monoclinic ordered Ta$_{0.6}$Nb$_{0.4}$C (space group C2/m, No. 12) by PET-OMat-S (machine-learned potential) => shear modulus (Hill average) 174.6 GPa, Young's modulus (Hill average) 439.3 GPa, Poisson's ratio (Hill average) 0.258, longitudinal speed of sound in a polycrystal 6.799 km/s, transverse speed of sound in a polycrystal 3.884 km/s, elastic Debye temperature 572.4 K